Simulation summary

HSE06@PBE gives Ge3CO8 (C2) a calculated energy gap of 5.41 eV.